First-principles data

formula & symmetry & case & functional & result \\
\hline
Ca2Cd2AsS2Cl & Imm2 & - & DFT (PBEsol) & lowest optical-branch frequency at the BZ center (negative for an imaginary mode) -28.53 cm⁻¹ \\
Mg3Pb2HgS6 & P3m1 & on the lattice of Mg3Cd2HgS6 & DFT (PBEsol) & lowest optical-branch frequency at the BZ center (negative for an imaginary mode) -38.53 cm⁻¹ \\
ZrGe2O6 & Cm & - & r2SCAN meta-GGA & lowest optical-branch frequency at the BZ center (negative for an imaginary mode) 72.06 cm⁻¹; mean electronic dielectric constant ε$_∞$ 4.162; zero-frequency electronic refractive index (directional average) 2.040 \\
Sc$_2$Co$_4$BCSi$_2$ & Amm2, #38 & - & HSE06 hybrid DFT & lowest optical-branch frequency at the BZ center (negative for an imaginary mode) 137.3 cm⁻¹ \\
MgZn3Te4 & R3m & - & PET-MAD-S 1.6 (machine-learned potential) & lowest optical-branch frequency at the BZ center (negative for an imaginary mode) 31.42 cm⁻¹ \\
FeRh$_2$In & P4/mmm, #123 & under uniaxial strain of -4.5% in the [100] direction, other dimensions fixed & MACE-MPA-0 (machine-learned potential) & lowest optical-branch frequency at the BZ center (negative for an imaginary mode) 116.2 cm⁻¹ \\
Zr$_2$Si$_3$C$_5$ & Imm2, #44 & - & PET-OMat-S (machine-learned potential) & lowest optical-branch frequency at the BZ center (negative for an imaginary mode) 122.6 cm⁻¹ \\
2H-WTe2 & P63/mmc & +0.8% uniaxial strain along [0001] & rVV10 & lowest optical-branch frequency at the BZ center (negative for an imaginary mode) 19.74 cm⁻¹ \\